{"formula": "CNTi₄", "sg": "I4̄m2", "xc": "GGA-PBEsol", "formation energy per atom [eV/atom]": -1.1}
{"formula": "AlScGaN3", "sg": "I4mm", "case": "(110) surface, 8.6 Å film", "xc": "GGA-PBE", "EA [eV]": 2.5}
{"formula": "Ni3RuAl4", "sg": "Im-3m", "xc": "PET-OMat-S (machine-learned potential)", "bulk modulus B [GPa]": 171}
{"formula": "CaCdCl₄", "sg": "C2/m", "case": "free-standing 2D crystal, 1L", "xc": "PBE+D3", "cleavage energy [J/m^2]": 0.3}
{"formula": "MnP-type palladium monosilicide(010) surface", "sg": "Pnma", "case": "6.9 Å thick film", "xc": "GGA-PBEsol", "work function φ [eV]": 4.7}
{"formula": "Cd₂Hg₂Te₅Zn(112̄0) surface", "sg": "R3m", "case": "6.9 Å thick film", "xc": "GGA-PBE", "mean nearest-neighbour distance [Å]": 2.770, "distance between the top and bottom atomic planes of the slab [Å]": 5.125, "shortest interatomic contact [Å]": 2.625}
{"formula": "tantalum pentoxide", "sg": "Cmmm", "case": "neutral Ta vacancy (V_Ta), 28-atom host supercell", "xc": "GGA-PBE", "mean radial shift ⟨Δr⟩ of the defect's first neighbours (negative if inward) [Å]": -0.084, "largest displacement of a host atom [Å]": 1.310}
{"formula": "AlAs₃Ga₂", "sg": "Imm2", "xc": "HSE06@PBE", "calculated band gap [eV]": 1.7}
{"formula": "As₃Cs₆In(010) surface", "sg": "P2₁/m", "case": "6.5 Å thick film", "xc": "HSE06@PBE", "ionisation energy [eV]": 2.1}
{"formula": "Cd₃Se₂Te₂Zn(010) surface", "sg": "Cm", "case": "6.6 Å thick film", "xc": "GGA-PBE", "ionisation energy [eV]": 5.4}
{"formula": "InAlN2", "sg": "Pna21", "case": "(010) surface, 10.0 Å film", "xc": "PBE+D3", "ionisation energy [eV]": 5.5}
{"formula": "AlGaInP₃", "sg": "Cm", "xc": "GGA-PBE", "hole effective mass (harmonic mean over directions) [m_e]": 0.238, "G_VRH [GPa]": 42.03, "Hill-averaged Young's modulus [GPa]": 105.7, "polycrystalline Poisson's ratio ν (Hill average)": 0.257, "H_V (empirical estimate) [GPa]": 6.347}
{"formula": "Mo₅Ti(100) surface", "sg": "P2/m", "case": "5.5 Å thick film", "xc": "GGA-PBEsol", "mean nearest-neighbour distance [Å]": 2.516, "distance between the top and bottom atomic planes of the slab [Å]": 4.000, "shortest interatomic contact [Å]": 2.466}
{"formula": "Pd2PtCo3O6", "sg": "C2/m", "case": "(100) surface, 9.8 Å film", "xc": "GGA-PBE", "electronic density of states near the Fermi level (within about 0.2 eV) [states/eV per atom]": 0.521}
{"formula": "dhcp Co", "sg": "P63/mmc", "case": "(10-10) surface, 4.3 Å film", "xc": "GGA-PBE", "work function φ [eV]": 4.9, "measured": "Co (phase not stated): work function 5 eV (clean surface in vacuum)"}
{"formula": "HSi₃", "sg": "P3̄m1", "case": "free-standing 2D crystal, 2-layer-thick film", "xc": "GGA-PBEsol", "ionisation energy [eV]": 4.6}
{"formula": "L10 CuNi", "case": "Au on the Cu site (Au_Cu), 1-in-16 replacement", "xc": "GGA-PBEsol", "remark": "doubtful", "electronic density of states near the Fermi level (within about 0.4 eV) [states/eV per atom]": 1.124}
{"formula": "BeCdHgSe₃", "sg": "P3m1", "xc": "GGA-PBEsol", "formation energy per atom [eV/atom]": -0.4}
{"formula": "PbSnPCl", "sg": "R3m", "case": "Se substituting for P, 1 in 7", "xc": "GGA-PBE", "electronic density of states near the Fermi level (within about 0.4 eV) [states/eV per atom]": 0.141}
{"formula": "CoSiV", "sg": "I4̄m2", "case": "Ni on the Co site (Ni_Co), doped with 12.5% nickel, biaxially strained by -1% in the ordered crystal's own (001) plane", "xc": "GGA-PBEsol", "length of lattice vector a [Å]": 3.753, "cell length c [Å]": 5.417, "⟨d⟩ from the doped site to its 8 NNs [Å]": 2.334, "ΔV/V (per-atom volumes) [%]": 0.209}
{"formula": "alpha-iron(111) surface", "case": "10.5 Å thick film", "xc": "AM05", "surface energy γ [J/m^2]": 3.5, "measured": "Fe (Im-3m): mean surface energy 1.95 J/m²"}
{"formula": "NbS₈W₃", "sg": "P6̄m2", "case": "Se on the S site (Se_S) (site 3 of 4), 1-in-24 replacement", "xc": "SevenNet-l3i5 (machine-learned potential)", "remark": "doubtful: it includes the strain energy of another functional's geometry", "substitution energy E_sub [eV]": 0.4}
{"formula": "lithium thiophosphate", "sg": "Fmm2", "case": "Si on the P site (Si_P), 1 in every 4, with -0.75% equibiaxial strain parallel to (110) in the ordered crystal's frame", "xc": "HSE", "calculated max. energy gap near E_F [eV]": 3.846, "calculated occupied-unoccupied gap [eV]": 0.000}
{"formula": "ordered MoTe₁.₅S₀.₅", "sg": "Cm", "case": "free-standing 2D crystal, 1L", "xc": "r2SCAN+rVV10", "remark": "doubtful", "ionisation energy [eV]": 4.9}